{"formula": "rhombohedral Ba2SSe", "sg": "R-3m, no. 166", "case": "ε_[0001] = -1.6%, uniaxial", "xc": "HSE06", "mean lateral strain ε_lat [%]": 0.499}
{"formula": "rhombohedral Sr2LaTaO6", "sg": "R-3, no. 148", "xc": "B3LYP", "bulk elastic modulus [GPa]": 124}
{"formula": "orthorhombic TaIr", "sg": "Pnma, no. 62", "xc": "HSE06", "electronic DOS in a window of about ±0.2 eV centered on the Fermi energy [states/eV per atom]": 0.287}
{"formula": "orthorhombic ScMoN3", "sg": "Cmcm, no. 63", "xc": "mBEEF", "me* [m0]": 0.72}
{"formula": "Ta2W4Ti", "sg": "R-3m", "xc": "r2SCAN", "calculated density [g/cm3]": 16.52, "mean nearest-neighbour distance [Å]": 2.733, "length of lattice vector a [Å]": 4.554, "c lattice constant [Å]": 19.22, "⟨d⟩ from the Ti site to its 8 NNs [Å]": 2.776}
{"formula": "tetragonal TiAg2", "sg": "P4/nmm, no. 129", "xc": "SevenNet-l3i5 (machine-learned potential)", "formation energy [eV per atom]": -0.1}
{"formula": "In2H2IBr3", "sg": "P3m1", "case": "on the lattice of Sc2H2IBr3", "xc": "optB88-vdW", "electronic DOS in a window of about ±0.2 eV centered on the Fermi energy [states/eV per atom]": 0.281}
{"formula": "monoclinic BeCd3SeTe3", "sg": "Cm, no. 8", "xc": "PET-OMAD-S (machine-learned potential)", "wavenumber of the lowest-lying optical phonon at the Brillouin zone centre (negative if imaginary) [1/cm]": 26.02}
{"formula": "trigonal BaPdBiO6", "sg": "P312, no. 149", "xc": "PBEsol", "remark": "without LO-TO splitting", "ω_max(Γ) [1/cm]": 592}
{"formula": "InAuNiSn", "sg": "P3m1", "case": "+0.75% biaxial strain in the (11-20) plane", "xc": "r2SCAN", "electronic DOS in a window of about ±0.2 eV centered on the Fermi energy [states/eV per atom]": 0.497, "average band velocity magnitude at EF [10⁵ m/s]": 7.724, "direction-averaged Drude plasma frequency [eV]": 6.988, "product of resistivity and electron mean free path, averaged over directions [10⁻¹⁶ Ω m²]": 9.211, "⟨σ∥⟩ (tension positive) [GPa]": 0.936}
{"formula": "tetragonal Sc2VZnN", "sg": "P4/mmm, no. 123", "xc": "r2SCAN", "calculated density [g/cm3]": 4.759, "mean nearest-neighbour distance [Å]": 2.259, "length of lattice vector a [Å]": 4.435, "c lattice constant [Å]": 3.908, "⟨d⟩ from the V site to its 2 NNs [Å]": 1.954}
{"formula": "monoclinic Cu2B2S3Se", "sg": "C2, no. 5", "case": "-1% (001) biaxial strain", "xc": "DD-RSH-CAM", "computed bandgap [eV]": 2.9}
{"formula": "Mn2CoZn", "sg": "P4mm", "xc": "PBEsol+SOC", "magnetization M [μB/atom]": 1.7}
{"formula": "orthorhombic Rb3AuI2", "sg": "Immm, no. 71", "xc": "PBEsol", "formation energy [eV per atom]": -1.1}
{"formula": "rhombohedral GeSc2Se4", "sg": "R3m, no. 160", "xc": "HSE06", "computed Eg (direct) [eV]": 1.356}
{"formula": "monoclinic YAlCl6", "sg": "C2, no. 5", "xc": "rVV10", "bulk elastic modulus [GPa]": 18}